DFT results

Q: What does DFT-HSE06 give for TlHF2 in R-3m (-0.5% uniaxial strain along [0001])?
A: The theoretical energy band gap is 4.83 eV.

Q: What does PBEsol+DMFT give for Lu<sub>2</sub>Ru<sub>3</sub>Pt in R-3m?
A: The theoretical energy band gap is 0.00 eV.